Calculated properties

Compound & Space group & System & Functional & Calculated band gap [eV] & experiment \\
\hline
C & - & sheet, two layers, parallel, C over a hollow & MS2 & 0.00 & - \\
MnFeCo4Ni2 & P3m1, trigonal & 2 + 2 superlattice & PBEsol & 0.00 & - \\
diamond cubic Si & - & - & GFN1-xTB (tight binding) & 0.58 & band gap = 1.12 eV (diamond structure) \\
MoVS2Se2 & P3m1, trigonal & - & rev-vdW-DF2 & 0.00 & - \\